Computed values

When the W_3 cluster on fluorinated α-Al2O3(0001) (15.3 bridging F/nm²) (most stable structure located, not reacted with the substrate) is calculated with r2SCAN+rVV10 (remark: this method missed its lab check; the flat form isn't level), the Eb = [n E_adatom/slab − E_cluster/slab − (n − 1) E_slab]/n is 2.70 eV, the binding energy of one atom to the rest of the adsorbed cluster, relative to an isolated adatom (positive if bound) is 4.35 eV, the energy per atom relative to the bulk metal is 5.48 eV and the Eb/n relative to isolated gas-phase atoms (positive = bound) is 2.87 eV. When Ag_5 on graphene (most stable structure located, not reacted with the substrate) is calculated with DFT-PBEsol (remark: the same calculation in r2SCAN+rVV10 missed its lab check), the Eb = [n E_adatom/slab − E_cluster/slab − (n − 1) E_slab]/n is 1.43 eV, the binding energy of one atom to the rest of the adsorbed cluster, relative to an isolated adatom (positive if bound) is 1.75 eV, the energy per atom relative to the bulk metal is 1.55 eV, the Eb/n relative to isolated gas-phase atoms (positive = bound) is 1.53 eV and the reaction energy for dissociation into adsorbed fragments of 3 and 2 atoms is 1.60 eV. We ran RPBE on Co cluster with 2 atoms on Pt(111) (most stable structure located, not reacted with the substrate) (remark: the same calculation in r2SCAN+rVV10 missed its lab check) and found that its Eb = [n E_adatom/slab − E_cluster/slab − (n − 1) E_slab]/n is 0.06 eV, its binding energy of one atom to the rest of the adsorbed cluster, relative to an isolated adatom (positive if bound) is 0.11 eV, its energy per atom relative to the bulk metal is 0.88 eV and its Eb/n relative to isolated gas-phase atoms (positive = bound) is 3.47 eV. We ran r2SCAN+rVV10 on a 2-atom Al cluster on bare Ti-terminated TiN(111) (most stable structure located, not reacted with the substrate) (remark: this method missed its lab check; the slab's magnetism may be an artefact) and found that its Eb = [n E_adatom/slab − E_cluster/slab − (n − 1) E_slab]/n is 0.18 eV, its binding energy of one atom to the rest of the adsorbed cluster, relative to an isolated adatom (positive if bound) is 0.35 eV, its energy per atom relative to the bulk metal is -0.25 eV and its Eb/n relative to isolated gas-phase atoms (positive = bound) is 3.99 eV. We ran r2SCAN+rVV10 on Co_4/ML-WSe2 (ML = monolayer) (most stable structure located, not reacted with the substrate) (remark: this method missed its lab check; rests on an intact structure that is metastable against reacting with the surface) and found that its Eb = [n E_adatom/slab − E_cluster/slab − (n − 1) E_slab]/n is 0.76 eV, its binding energy of one atom to the rest of the adsorbed cluster, relative to an isolated adatom (positive if bound) is 1.25 eV, its Eb/n relative to isolated gas-phase atoms (positive = bound) is 2.47 eV and its reaction energy for dissociation into adsorbed fragments of 2 and 2 atoms is 1.13 eV. When a 4-atom aluminum nucleus on the clean GaN(10-10) surface (most stable structure located, not reacted with the substrate) is calculated with HSE06+D3(BJ)//r2SCAN+rVV10 (remark: the same calculation in r2SCAN+rVV10 missed its lab check; the program warned about an electronic state), the Eb = [n E_adatom/slab − E_cluster/slab − (n − 1) E_slab]/n is 0.63 eV, the Eb/n relative to isolated gas-phase atoms (positive = bound) is 3.67 eV and the reaction energy for dissociation into adsorbed fragments of 2 and 2 atoms is 1.18 eV. When Ru_3/H:Ge(100)-(2×1), each dimer atom singly H-capped (minimum-energy geometry found, adsorbate–surface reaction allowed) is calculated with rev-vdW-DF2 (remark: the same calculation in r2SCAN+rVV10 missed its lab check; it reacts with the surface, and a lower structure may well be missing), the Eb = [n E_adatom/slab − E_cluster/slab − (n − 1) E_slab]/n is 0.59 eV, the energy per atom relative to the bulk metal is 1.60 eV and the Eb/n relative to isolated gas-phase atoms (positive = bound) is 5.56 eV. When a 3-atom antimony cluster supported on bare β-Mo2N(001) (most stable structure located, not reacted with the substrate) is calculated with r2SCAN+rVV10 (remark: this method missed its lab check; the slab's magnetism may be an artefact), the Eb = [n E_adatom/slab − E_cluster/slab − (n − 1) E_slab]/n is -0.65 eV, the binding energy of one atom to the rest of the adsorbed cluster, relative to an isolated adatom (positive if bound) is -0.19 eV and the Eb/n relative to isolated gas-phase atoms (positive = bound) is 4.07 eV. We ran RPBE on a 4-atom Ir cluster on W(110) (lowest form found, unreacted with the surface) (remark: the same calculation in r2SCAN+rVV10 missed its lab check) and found that its Eb = [n E_adatom/slab − E_cluster/slab − (n − 1) E_slab]/n is 0.12 eV, its binding energy of one atom to the rest of the adsorbed cluster, relative to an isolated adatom (positive if bound) is 0.30 eV, its energy per atom relative to the bulk metal is -0.58 eV, its Eb/n relative to isolated gas-phase atoms (positive = bound) is 7.11 eV and its reaction energy for dissociation into adsorbed fragments of 2 and 2 atoms is 0.59 eV. We ran r2SCAN+rVV10 on a 6-atom W cluster on Cu(100) (lowest form found, unreacted with the surface) (remark: this method missed its lab check; rests on an intact structure that is metastable against reacting with the surface) and found that its Eb = [n E_adatom/slab − E_cluster/slab − (n − 1) E_slab]/n is 2.47 eV, its binding energy of one atom to the rest of the adsorbed cluster, relative to an isolated adatom (positive if bound) is 2.78 eV, its energy per atom relative to the bulk metal is 2.35 eV, its Eb/n relative to isolated gas-phase atoms (positive = bound) is 6.00 eV, its reaction energy for dissociation into adsorbed fragments of 4 and 2 atoms is 2.38 eV and its reaction energy for dissociation into adsorbed fragments of 3 and 3 atoms is 2.84 eV. We ran r2SCAN+rVV10 on the Cu_n cluster (n = 2) on a clean wurtzite ZnO(10-10) slab (most stable structure located, not reacted with the substrate) (remark: this method missed its lab check) and found that its Eb = [n E_adatom/slab − E_cluster/slab − (n − 1) E_slab]/n is 0.56 eV, its binding energy of one atom to the rest of the adsorbed cluster, relative to an isolated adatom (positive if bound) is 1.13 eV, its energy per atom relative to the bulk metal is 1.47 eV and its Eb/n relative to isolated gas-phase atoms (positive = bound) is 2.67 eV. We ran HSE06+D3(BJ)//r2SCAN+rVV10 on a 2-atom Ag cluster on 4H-SiC(0001), with one H on each top Si atom (lowest form found, unreacted with the surface) (remark: the same calculation in r2SCAN+rVV10 missed its lab check) and found that its Eb = [n E_adatom/slab − E_cluster/slab − (n − 1) E_slab]/n is 0.74 eV, its binding energy of one atom to the rest of the adsorbed cluster, relative to an isolated adatom (positive if bound) is 1.47 eV and its Eb/n relative to isolated gas-phase atoms (positive = bound) is 1.12 eV. When a 4-atom Cu cluster on Mo(110), with half a layer of O in threefold hollows (2×1) (lowest form found, unreacted with the surface) is calculated with DFT-PBEsol (remark: the same calculation in r2SCAN+rVV10 missed its lab check; a larger cell may hold a lower, longer shape), the Eb = [n E_adatom/slab − E_cluster/slab − (n − 1) E_slab]/n is 0.25 eV, the binding energy of one atom to the rest of the adsorbed cluster, relative to an isolated adatom (positive if bound) is 0.18 eV, the energy per atom relative to the bulk metal is 0.81 eV and the Eb/n relative to isolated gas-phase atoms (positive = bound) is 3.26 eV. We ran rev-vdW-DF2 on a 2-atom cobalt cluster on the α-cristobalite SiO2(101) surface functionalized with 4.9 Si-CH3 groups/nm² (most stable structure located, not reacted with the substrate) (remark: the same calculation in r2SCAN+rVV10 missed its lab check; rests on an intact structure that is metastable against reacting with the surface; a cluster changed between flat and heaped in this method) and found that its Eb = [n E_adatom/slab − E_cluster/slab − (n − 1) E_slab]/n is 1.35 eV, its binding energy of one atom to the rest of the adsorbed cluster, relative to an isolated adatom (positive if bound) is 2.71 eV, its energy per atom relative to the bulk metal is 3.48 eV and its Eb/n relative to isolated gas-phase atoms (positive = bound) is 1.69 eV. We ran DFT-PBEsol on a cluster of 4 Pt atoms on the clean Ta termination of θ-TaN(0001) (most stable structure located, not reacted with the substrate) (remark: the same calculation in r2SCAN+rVV10 missed its lab check) and found that its Eb = [n E_adatom/slab − E_cluster/slab − (n − 1) E_slab]/n is -0.01 eV, its binding energy of one atom to the rest of the adsorbed cluster, relative to an isolated adatom (positive if bound) is 0.02 eV, its energy per atom relative to the bulk metal is -1.31 eV and its reaction energy for dissociation into adsorbed fragments of 2 and 2 atoms is 0.19 eV. We ran DFT-PBEsol on a 2-atom Sn nanocluster on Ru(0001) with O occupying 25% of the hcp hollows in a (2×2) superstructure (most stable structure located, not reacted with the substrate) (remark: the same calculation in r2SCAN+rVV10 missed its lab check) and found that its Eb = [n E_adatom/slab − E_cluster/slab − (n − 1) E_slab]/n is -0.01 eV and its binding energy of one atom to the rest of the adsorbed cluster, relative to an isolated adatom (positive if bound) is -0.03 eV. When a 3-atom copper nucleus on the clean AlN(10-10) surface (most stable structure located, not reacted with the substrate) is calculated with r2SCAN+rVV10 (remark: this method missed its lab check), the Eb = [n E_adatom/slab − E_cluster/slab − (n − 1) E_slab]/n is 0.58 eV, the binding energy of one atom to the rest of the adsorbed cluster, relative to an isolated adatom (positive if bound) is 0.94 eV, the energy per atom relative to the bulk metal is 1.06 eV and the Eb/n relative to isolated gas-phase atoms (positive = bound) is 3.08 eV. When Pt_4/CH3–Si(111) (one CH3 on each top-layer Si atom) (most stable structure located, not reacted with the substrate) is calculated with HSE06+D3(BJ)//r2SCAN+rVV10 (remark: the same calculation in r2SCAN+rVV10 missed its lab check; includes a reaction with the surface; rests on an intact structure that is metastable against reacting with the surface), the Eb = [n E_adatom/slab − E_cluster/slab − (n − 1) E_slab]/n is -0.85 eV. We ran RPBE on Au cluster with 6 atoms on Al(111) (most stable structure located, not reacted with the substrate) (remark: the same calculation in r2SCAN+rVV10 missed its lab check; a larger cell may hold a lower, longer shape) and found that its Eb = [n E_adatom/slab − E_cluster/slab − (n − 1) E_slab]/n is 0.01 eV, its binding energy of one atom to the rest of the adsorbed cluster, relative to an isolated adatom (positive if bound) is 0.01 eV, its energy per atom relative to the bulk metal is -0.43 eV, its Eb/n relative to isolated gas-phase atoms (positive = bound) is 2.89 eV, its reaction energy for dissociation into adsorbed fragments of 4 and 2 atoms is -0.04 eV and its reaction energy for dissociation into adsorbed fragments of 3 and 3 atoms is -0.08 eV. When a 4-atom Pd cluster on bare monoclinic HfO2(-111) (lowest form found, unreacted with the surface) is calculated with HSE06+D3(BJ)//r2SCAN+rVV10 (remark: the same calculation in r2SCAN+rVV10 missed its lab check), the Eb = [n E_adatom/slab − E_cluster/slab − (n − 1) E_slab]/n is 0.49 eV, the Eb/n relative to isolated gas-phase atoms (positive = bound) is 2.40 eV and the reaction energy for dissociation into adsorbed fragments of 2 and 2 atoms is 1.74 eV. We ran r2SCAN+rVV10 on a 2-atom iridium nucleus on the clean TiC(100) surface (most stable structure located, not reacted with the substrate) (remark: this method missed its lab check) and found that its Eb = [n E_adatom/slab − E_cluster/slab − (n − 1) E_slab]/n is 0.53 eV, its binding energy of one atom to the rest of the adsorbed cluster, relative to an isolated adatom (positive if bound) is 1.07 eV, its energy per atom relative to the bulk metal is 1.97 eV and its Eb/n relative to isolated gas-phase atoms (positive = bound) is 5.61 eV. We ran rev-vdW-DF2 on a 5-atom Ir cluster on β-Si3N4(10-10) with 4.5 NH2 and 4.5 NH per nm² (lowest form found, unreacted with the surface) (remark: the same calculation in r2SCAN+rVV10 missed its lab check; an atom lies within the surface; may include a change of the surface itself; rests on an intact structure that is metastable against reacting with the surface) and found that its Eb = [n E_adatom/slab − E_cluster/slab − (n − 1) E_slab]/n is 2.19 eV and its binding energy of one atom to the rest of the adsorbed cluster, relative to an isolated adatom (positive if bound) is 2.69 eV. When In_5/ML-MoS2 (ML = monolayer) (most stable structure located, not reacted with the substrate) is calculated with rev-vdW-DF2 (remark: the same calculation in r2SCAN+rVV10 missed its lab check; a larger cell may hold a lower, longer shape), the Eb = [n E_adatom/slab − E_cluster/slab − (n − 1) E_slab]/n is 0.45 eV, the binding energy of one atom to the rest of the adsorbed cluster, relative to an isolated adatom (positive if bound) is 0.50 eV, the Eb/n relative to isolated gas-phase atoms (positive = bound) is 1.74 eV and the reaction energy for dissociation into adsorbed fragments of 3 and 2 atoms is 1.30 eV. When Pt_5/ML-WS2 (ML = monolayer) (most stable structure located, not reacted with the substrate) is calculated with DFT-PBEsol (remark: the same calculation in r2SCAN+rVV10 missed its lab check), the Eb = [n E_adatom/slab − E_cluster/slab − (n − 1) E_slab]/n is 0.98 eV, the binding energy of one atom to the rest of the adsorbed cluster, relative to an isolated adatom (positive if bound) is 1.24 eV, the energy per atom relative to the bulk metal is 2.11 eV and the reaction energy for dissociation into adsorbed fragments of 3 and 2 atoms is 2.90 eV. When Au cluster with 2 atoms on Ag(111) (most stable structure located, not reacted with the substrate) is calculated with r2SCAN+rVV10 (remark: this method missed its lab check), the Eb = [n E_adatom/slab − E_cluster/slab − (n − 1) E_slab]/n is 0.07 eV, the binding energy of one atom to the rest of the adsorbed cluster, relative to an isolated adatom (positive if bound) is 0.14 eV, the energy per atom relative to the bulk metal is 0.65 eV and the Eb/n relative to isolated gas-phase atoms (positive = bound) is 3.17 eV. When a 5-atom tungsten nucleus on the clean ZrN(100) surface (most stable structure located, not reacted with the substrate) is calculated with DFT-PBEsol (remark: the same calculation in r2SCAN+rVV10 missed its lab check), the Eb = [n E_adatom/slab − E_cluster/slab − (n − 1) E_slab]/n is 2.10 eV, the binding energy of one atom to the rest of the adsorbed cluster, relative to an isolated adatom (positive if bound) is 2.64 eV, the energy per atom relative to the bulk metal is 2.25 eV, the Eb/n relative to isolated gas-phase atoms (positive = bound) is 6.89 eV and the reaction energy for dissociation into adsorbed fragments of 3 and 2 atoms is 3.94 eV. When a 4-atom Ta cluster on monolayer h-BN (lowest form found, unreacted with the surface) is calculated with HSE06+D3(BJ)//r2SCAN+rVV10 (remark: the same calculation in r2SCAN+rVV10 missed its lab check), the Eb = [n E_adatom/slab − E_cluster/slab − (n − 1) E_slab]/n is 3.68 eV, the Eb/n relative to isolated gas-phase atoms (positive = bound) is 4.31 eV and the reaction energy for dissociation into adsorbed fragments of 2 and 2 atoms is 6.58 eV.